DFT results

PBEsol run on BaMnPd2 [No. 123] finished: cell volume per atom = 20.1 A^3/atom